{"compound": "trigonal CaMg2As2(10-11) surface", "space_group": "P-3m1", "method": "DFT-r2SCAN", "surface energy [J m-2]": 0.6}